Calculated properties

With r2SCAN+rVV10, we obtain for Lu-doped antipolar orthorhombic Pbca Hf$_{0.5}$Zr$_{0.5}$O$_2$ with 6.25% Lu on the cation sites and 1.56% charge-compensating O vacancies on the O sites (lattice-matched to the polar phase's (001) plane under +2% biaxial strain, own minimum-energy orientation, cation disorder from a single Hf$_{15}$Zr$_{15}$Lu$_2$O$_{63}$ SQS) an average Bader charge of Lu of 2.21 e, an average Bader charge of Hf of 2.73 e, an average Bader charge of Zr of 2.69 e and an average Bader charge of O of -1.36 e.